DFT results

gaseous OtBu⁺, rearranged, cation of: tert-butoxyl radical; ωB97M-V//ωB97X-D3(BJ); ground-state 2S + 1 value 1
amorphous oxide with a metal composition of In:Ga:Zn = 4:1:1, In atom (bonded to 5 O at 2.08 to 2.17 Å) (the higher in coupling of 2 such), no defects, quench #2; LAK on r2SCAN geometries (remark: such values missed their lab check, which had only other elements; a learned potential made the glass); ¹¹⁵In quadrupolar coupling constant C_Q 263 MHz
gas-phase dissociative ionization e⁻ + MoCpF → MoCp⁺ + F + 2 e⁻; CCSD(T)//ωB97X-D3(BJ) (remark: not checked against measurements; some of this molecule's thresholds have a large triples correction); thermodynamic threshold energy at 0 K 12.35 eV
indium gallium zinc oxide (InGaZnO4) in #10, pair made of Si substituting for Ga and N substituting for O, Ga and Zn ordered in rows, charge +1, C1 symmetry, local vibrational mode: the 2nd highest of 4, shared by the defect's N and Si; r2SCAN meta-GGA (remark: its lab check passed, but had no case like this); harmonic vibrational frequency shift on substituting ³⁰Si for the defect's ²⁸Si -11.1 1/cm; harmonic ¹⁴N → ¹⁵N isotope shift for the defect N atom -6.5 1/cm; ¹⁶O → ¹⁸O isotope shift of the harmonic frequency for an O atom 1.67 Å from the defect Si atom -10.2 1/cm
transfer of the cyclic ligand from Nb(cyclo[CCHCHCHCH])* to the Si-terminated NbSi2(10-12) surface, leaving a bare Nb adatom; r2SCAN+rVV10//rev-vdW-DF2 (remark: this method puts whole depositions too far uphill; the surface itself rearranges); surface reaction energy ΔE, each adsorbate in its own cell 1.20 eV
an isolated pair of neutral Co and Ba atoms, lowest electronic state found, relative to the separate atoms; scalar-relativistic CCSD(T) (remark: not checked against measurements; less sure, as one determinant describes the pair poorly); V(r = 2 Å) 0.589 eV
platinum thallium phosphide (Pt5TlP) in #123, DFT-r2SCAN optimised crystal structure; HSE06 + Boltzmann transport with a constant mean free path (remark: the same calculation in r2SCAN missed its lab check); Hall carrier concentration nH at 295 K (from the magnitude of the mean RH) 0.804 ×10²² cm⁻³; ratio of Hall mobility to mean free path (in nm) at 295 K 2.57 cm2/V·s
V_O defect in the TiN(001)–a-ZrO2–TiN(001) sandwich, site coordinated to 1 Ti and 3 Zr, 2.3 Å from the electrode's surface plane at interface 2, 8.6×10¹³ cm⁻²; r2SCAN meta-GGA (remark: one site in one model; the defect moves or rebonds away from this site; includes a wider rearrangement of the stack; not checked against measurements); defect formation energy at the electrode Fermi level, referenced to O2 molecules 5.52 eV; E_scav(O), this site → interstitial in the electrode interior (negative = exothermic) 7.14 eV; O scavenging energy, site to pre-existing electrode N vacancy (negative if favorable) 0.90 eV; energy change on moving this site's O atom to the closer interface (negative if energetically favorable) 0.75 eV
isolated Be⁰–Xe⁰ atom pair, most stable electronic state found within the spin-unrestricted approach; scalar-relativistic CCSD(T) (remark: unlike r2SCAN's); difference between the numbers of majority- and minority-spin electrons at 0.45 Å 0.00; difference between the numbers of majority- and minority-spin electrons at 0.9 Å 0.00; difference between the numbers of majority- and minority-spin electrons at 1 Å 0.00; difference between the numbers of majority- and minority-spin electrons at 1.1 Å 0.00; difference between the numbers of majority- and minority-spin electrons at 1.6 Å 0.00
RhSi in Pnma, N trapped at a vacancy of Rh, N next to 3 Si and 1 Rh, including the vacancy's formation, N taken from NH3 with release of H2, removed Rh referred to the pure element; r2SCAN+rVV10 on rescaled r2SCAN geometries (remark: not checked against measurements); dissolution energy neglecting zero-point vibrations 3.77 eV; impurity solution energy after r2SCAN zero-point correction 3.36 eV
near-interface Si dangling bond with three O back-bonds at SiO2/Si-strained Si0.5Ge0.5(001), 3.6 Å into the amorphous SiO2 from interface 2, total charge 0, reaction: Si• + H2O → Si-OH + H; HSE06 hybrid DFT (remark: one path at one site in one model; an end point may not be fully relaxed; the path dips below its start; the path dips below its end; not checked against measurements); EFS − EIS -0.27 eV
e + CH2=CF → C2HF + H+ + 2e (dissociative ionization, gas phase), parent molecule: 1-fluorovinyl radical; PBE0-D3(BJ)//ωB97X-D3(BJ) (remark: not checked against measurements); thermodynamic threshold energy at 0 K 15.96 eV
gaseous Mo(CO)⁻, quartet, anion of: carbonylmolybdenum; ωB97X-D3(BJ) (remark: a ground state's spin is unsure); molybdenum–carbon distance 1.916 Å
Si at the coincidence interface of Mo(110) with Si-terminated 3C-SiC(111), substitutional at the Mo site under greatest compression, 0.84 nm² per solute, 6:5 supercell matching, rotation 19.5°, in-plane strain in SiC of 2.3% and 0.2%; r2SCAN meta-GGA (remark: not checked against measurements; an idealized interface, with no sites tried inside the SiC); energy change on moving the solute from a substitutional site in bulk Mo to the segregation site -0.06 eV
periclase (MgO), Sc substituting for Mg; DD-RSH-CAM; shortest Sc–O bond length, q = +1 2.09 Å; Sc dopant offset from the lattice site at q = +1 0.01 Å
bixbyite In2O3, K substituting for In, -2 charge state, on the S6 indium site; DFT (PBEsol); separation between the potassium atom and each of its 6 nearest oxygen atoms 2.50 Å
Cl-terminated Si(100)-(2×1) (one Cl per dimer atom), etch step (*Si)2(*SiCl)SiCl + CF2(g) → (*Si)(*SiCl)SiCl-CF2-*Si (CF2 inserting into the Si-Si back bond), simulation cell of 1.18 nm²; rev-vdW-DF2//r2SCAN+rVV10 (remark: not checked against measurements); ΔE_ads prior to reaction (< 0 when bound) -0.10 eV; relative energy of the product (separated reactants = 0) -1.35 eV
an isolated pair of neutral B and Fe atoms, lowest electronic state found, head-on collision, by centre-of-mass energy; scalar-relativistic Hartree-Fock (remark: not checked against measurements); r_min(E = 3 eV) 1.437 Å; r_min(E = 10 eV) 1.158 Å; r_min(E = 30 eV) 0.918 Å; r_min(E = 100 eV) 0.687 Å; r_min(E = 300 eV) 0.4987 Å; r_min(E = 1000 eV) 0.3132 Å
gas-phase dissociative ionization e⁻ + Mo(CO)(PMe3) → Mo(PMe3)⁺ + CO + 2 e⁻; r2SCAN-D4//ωB97X-D3(BJ) (remark: not checked against measurements); thermodynamic threshold energy at 0 K 6.86 eV
GaN (10-10) surface, NH2:Ga = 1:1 and H:N = 1:1 in the top layer, NH2 on Ga and H on N, reaction NH2* + aniline → NHPh* + NH3 (surface group's replacement), A = 0.99 nm² per surface cell; r2SCAN+rVV10 (remark: not checked against measurements); adsorption energy of the reactant before it reacts (negative values mean binding) -0.73 eV; ΔE_rxn from the separated reactants to the separated products -0.20 eV; E(separated products, best site found) − E(separated reactants) -0.32 eV; reaction energy excluding product desorption (separated reactants to adsorbed products) -0.71 eV; desorption energy of the gaseous product 0.51 eV
single rhenium adatom on suspended monolayer GaS without defects; HSE06+rVV10 on r2SCAN+rVV10 geometries (remark: not checked against measurements; may not be converged; the highest hop lies on one face, not in the crossing); out-of-plane migration barrier through the layer, starting at the deepest site 4.07 eV
Ru in P63/mmc, off-center H on Ru's site; DFT (PBEsol) (remark: not checked against measurements); relative formation energy of H (most stable site = 0) 2.50 eV
bare C54-TiSi2(001) slab, reaction RuO4 → Ru* + O* + O* + O* + O* (in which further bonds part too), A = 1.57 nm² per cell; optB88-vdW//r2SCAN+rVV10 (remark: not checked against measurements; other bonds change too; the slab has a lower form); annealed-surface reaction energy, separated reactants to adsorbed products -11.94 eV
F⁻ attack in aqueous solution that breaks the Si–Si bond of SiH2-Si on a (100)-type edge of a ten-atom silicon cage passivated with hydrogen, extra explicit H2O: 3, etchant: 1 mol/L, pathway: direct, no adduct; ωB97M-V/SMD//B3LYP-D4 (remark: this method missed its lab check); effective activation Gibbs energy at 25 °C (maximum rise above the lowest preceding minimum, reactants included) 94.3 kJ mol⁻¹; log10(k_Eyring/s⁻¹) per bond at 25 °C with 1 mol/L etchant -3.7; decimal logarithm of the second-order Eyring rate coefficient per bond in dm³ mol⁻¹ s⁻¹ at 25 °C and infinite dilution -3.7
an isolated pair of neutral Ta and Os atoms, lowest electronic state found; scalar-relativistic r2SCAN; energy of the HOMO with the atoms 0.45 Å apart -3.41 eV; energy of the HOMO with the atoms 0.5 Å apart -3.60 eV; energy of the HOMO with the atoms 0.6 Å apart -3.12 eV; energy of the HOMO with the atoms 0.7 Å apart -3.11 eV; energy of the HOMO with the atoms 0.8 Å apart -3.58 eV; energy of the HOMO with the atoms 0.9 Å apart -3.54 eV
gas-phase reaction AsH2Br → AsH2 + Br; ωB97M(2)//PBE0-D3(BJ); bond-breaking enthalpy at 298 K 256.0 kJ mol⁻¹
the reaction CCN* → CN* + C* on Al/Ni-terminated NiAl(110); optB88-vdW//rev-vdW-DF2 (remark: not checked against measurements); surface reaction energy ΔE, each adsorbate in its own cell -0.11 eV
gas-phase dissociative ionization e⁻ + Ru(C6H6)(chd) → Ru(C6H6) + chd⁺ + 2 e⁻, chd: 1,3-cyclohexadiene; r2SCAN-D4//ωB97X-D3(BJ) (remark: not checked against measurements; the double hybrid and the other functionals disagree); thermodynamic threshold energy at 0 K 11.39 eV
CO-covered N/Ti-terminated TiN(100), in-plane cell area 1.07 nm²; RPBE//rev-vdW-DF2 (remark: not checked against measurements; the surface itself rearranges; a forced packing, past saturation); average adsorption energy per adsorbate at a coverage of 14.9 nm⁻² (negative if bound) 0.39 eV
isolated H⁰–Sb⁰ atom pair, zero of energy at infinitely separated atoms, lowest electronic state obtained; scalar-relativistic ωB97M-V (remark: not checked against measurements); V(r = 0.6 Å) 70.76 eV; V(r = 0.7 Å) 43.44 eV; V(r = 0.8 Å) 26.82 eV; V(r = 0.9 Å) 16.10 eV; V(r = 1 Å) 9.063 eV; V(r = 1.1 Å) 4.450 eV
cubic InP in #216, Si substituting for In, each chemical potential set to the energy per atom of the pure element; rev-vdW-DF2 with HSE06 band edges (remark: not checked against measurements); formation energy ΔEf with the Fermi level at the center of the bandgap 0.16 eV; q minimizing the formation energy E_f(q) at EF = Eg/2 above the VBM 1 e
polar orthorhombic Hf0.5Zr0.5O2 with Ti substituting for 3.12% of the cations, fully relaxed, one Zr16Hf15TiO64 SQS, uniform switching through the tetragonal P4_2/nmc structure; r2SCAN meta-GGA (remark: not checked against measurements); activation barrier for ferroelectric switching 54.1 meV per formula unit; energy difference between the reversed and initial states at fixed dopant positions -0.1 meV per formula unit; spontaneous polarization Ps (half the switched charge along c) 51.3 μC cm⁻²